Simulation summary

| Formula | System | Theory | Remark | Result |
|---|---|---|---|---|
| Si–O bond breaking mediated by two HF in the SiO2 model compound Si(OH)3-OSiH3 in water | associative mechanism, 3 additional explicit waters, preformed etchant complex at 1 mol/L | r2SCAN-D4/SMD//B3LYP-D4 | this method missed its lab check; the change with temperature is unreliable | log10 of the pseudo-first-order Eyring rate constant per bond in s⁻¹ at 80 °C and 1 mol/L preassociated etchant 3.5 |
| Si–H oxidation in Si(SiH3)F2–H (Si cluster model) by H2O2(aq) | explicit solvation by 3 extra waters, 1 molar etchant, oxidation in more than one elementary step | DLPNO-CCSD(T)/CBS//B3LYP-D4 plus ωB97M-V/SMD solvation | this method missed its lab check; the change with temperature is unreliable | log10 of the pseudo-first-order Eyring rate constant per bond in s⁻¹ at 80 °C and 1 mol/L etchant -2.7 |
| cleavage of the Ge–O bond by H2O2 (O–O bond retained) in water for the GeCl(OH)2-OGeH3 cluster model of GeO2 | 3 additional explicit water molecules, 1 M etchant, associative mechanism | LC-ωPBE-D3(BJ)/SMD//B3LYP-D4 | this method missed its lab check; the change with temperature is unreliable | log10 of the pseudo-first-order Eyring rate constant per bond in s⁻¹ at 80 °C and 1 mol/L etchant 3.1 |
| aqueous cleavage of the Si-O bond of SiF2-O in the ring SiF2O(SiH2O)4 (a cluster model of SiO2) by F⁻ | 3 additional explicit water molecules, 1 M etchant, associative mechanism | r2SCAN-D4/SMD//B3LYP-D4 | this method missed its lab check; the change with temperature is unreliable | log10 of the pseudo-first-order Eyring rate constant per bond in s⁻¹ at 80 °C and 1 mol/L etchant 7.2 |
| Sn–O bond cleavage in Sn(OH)3-OSn(OH)3 (a cluster model of SnO2) by HF2⁻ in aqueous solution | 1 further explicit water, etchant at 1 mol/L, a path on which the metal first binds the new group | r2SCAN-D4/SMD//B3LYP-D4 | this method missed its lab check; the change with temperature is unreliable; the metal has fewer neighbors than in many solids, so may react far more easily than its film; the metal may hold too few waters; with so few waters the separated reactants lie too high, so the etchant seems too reactive; ωB97M-V's barriers on metals are below measured ones; forms with a further bridge, which can be much lower, were left out | log10 of the pseudo-first-order Eyring rate constant per bond in s⁻¹ at 80 °C and 1 mol/L etchant 6.0 |
| the aqueous cleavage of the Si-N bond of Si(NH2)3-N(SiH3)2 (a cluster model of silicon nitride) by two HF | 3 further explicit waters, etchant at 1 mol/L, its parts already together, associative path | r2SCAN-D4/SMD//B3LYP-D4 | this method missed its lab check; the change with temperature is unreliable; probably overstates the barrier, as another protonated group would leave first; another path, with a much lower barrier, may be taken instead; ωB97M-V's Si-N barriers are far below those from measured etch rates | log10 of the pseudo-first-order Eyring rate constant per bond in s⁻¹ at 80 °C and 1 mol/L preassociated etchant 2.3 |
| aqueous oxidation of the Si-H bond of Si-H on the dimer of a nine-atom cage cut from Si(100) and capped with H (a cluster model of silicon) by peracetic acid | 3 additional explicit water molecules, 1 M etchant, single-step oxidation | r2SCAN-D4/SMD//B3LYP-D4 | this method missed its lab check; the change with temperature is unreliable; B3LYP-D4 and ωB97M-V disagree, so the saddle may be misplaced | log10 of the pseudo-first-order Eyring rate constant per bond in s⁻¹ at 80 °C and 1 mol/L etchant 0.9 |
| the aqueous cleavage of the Si-O bond of Si(CH3)2(OH)-OH (a cluster model of a low-k organosilicate) by HF2⁻ | 3 further explicit waters, etchant at 1 mol/L, associative path | DLPNO-CCSD(T)/CBS//B3LYP-D4 plus ωB97M-V/SMD solvation | this method missed its lab check; the change with temperature is unreliable | log10 of the pseudo-first-order Eyring rate constant per bond in s⁻¹ at 80 °C and 1 mol/L etchant 1.9 |
| reaction In(OH)2(H2O)-OIn(OH)2(H2O) + HO2⁻ (aq, In-O cleavage, anion O-O bond kept, In2O3 cluster model) | 3 additional explicit waters, etchant concentration 1 mol/L, via initial coordination of the entering group to the metal | ωB97M-V/C-PCM//B3LYP-D4 | this method missed its lab check; the change with temperature is unreliable; the metal has fewer neighbors than in many solids, so may react far more easily than its film; the metal may hold too few waters; ωB97M-V's barriers on metals are below measured ones; forms with a further bridge, which can be much lower, were left out | log10 of the pseudo-first-order Eyring rate constant per bond in s⁻¹ at 80 °C and 1 mol/L etchant 5.9 |
| SiH2F-GeH3 + H2O2 reaction in water (Si–Ge bond oxidation, cluster model of SiGe) | explicit solvation by 3 extra waters, 1 molar etchant, oxidation in more than one elementary step | LC-ωPBE-D3(BJ)/SMD//B3LYP-D4 | this method missed its lab check; the change with temperature is unreliable; ωB97M-V's barriers for Ge and SiGe are far above those from measured etch rates | log10 of the pseudo-first-order Eyring rate constant per bond in s⁻¹ at 80 °C and 1 mol/L etchant -3.9 |
| splitting of Si(OSiH3)3-SiH3 (a cluster standing in for silicon buried under its native oxide film) at its Si-Si bond by HF2⁻ dissolved in water | 3 additional explicit water molecules, 1 M etchant, associative mechanism | LC-ωPBE-D3(BJ)/SMD//B3LYP-D4 | this method missed its lab check; the change with temperature is unreliable; B3LYP-D4 and ωB97M-V disagree, so the saddle may be misplaced | log10 of the pseudo-first-order Eyring rate constant per bond in s⁻¹ at 80 °C and 1 mol/L etchant -3.1 |
| aqueous-phase Hf–N bond scission by F⁻ in the model cluster Hf(OH)3-NHHf(OH)3 for the oxidised surface of hafnium nitride | 3 additional explicit waters, etchant concentration 1 mol/L, via initial coordination of the entering group to the metal | r2SCAN-D4/SMD//B3LYP-D4 | this method missed its lab check; the change with temperature is unreliable; the metal has fewer neighbors than in many solids, so may react far more easily than its film; the metal may hold too few waters; ωB97M-V's barriers on metals are below measured ones; forms with a further bridge, which can be much lower, were left out | log10 of the pseudo-first-order Eyring rate constant per bond in s⁻¹ at 80 °C and 1 mol/L etchant 1.1 |